Computed values

r2SCAN meta-GGA run on a Si dangling bond (backed by two Si and one Ge) with N in place of the Si near the interface of SiO2 on Si0.5Ge0.5(001) strained to Si, 0.8 Å into the Si0.5Ge0.5 from interface 2 (remark: one site in one model; shallow levels aren't counted) finished: equilibrium defect charge state across the full band gap of Si₀.₅Ge₀.₅ = 0.00 e